Compound & Space group & Case & Functional & Remark & Result \\
\hline
21R-silicon carbide & No. 160 & aluminum substituting for carbon, site 3a at 0 0 0.27 & r²SCAN with HSE06 band edges & further charges may be stable & ZPL (h⁺ capture at q = -1) 2.35 eV; structural relaxation energy after a defect of charge -1 captures a hole 0.31 eV; mean phonon energy ħω for hole capture at q = -1 91 meV; lower bound on the HR factor for hole capture at charge -1 3.4; ΔE$_b$ (classical, nonradiative hole capture, q = -1) 3.39 eV; emission peak energy for radiative hole capture in charge state -1 2.04 eV \\
Zn2MoO4(TeO3) & P21 & interstitial H, in the growth that favours it most & r²SCAN with HSE06 band edges & - & energy of formation for net charge +1 with the electron chemical potential at the VBM -2.25 eV; energy of formation for net charge 0 with the electron chemical potential at the VBM 1.23 eV; energy of formation for net charge -1 with the electron chemical potential at the VBM 5.44 eV \\
Nb0.75Ta0.25B2 & P6/mmm & random alloy & r²SCAN & - & cell volume per atom 9.2 Å³/atom \\
SrRu2P2 & I4/mmm & dilute F solute on P's site & r²SCAN & - & solution energy at the solubility limit 4.70 eV; volume change 2.1 Å³ per solute atom \\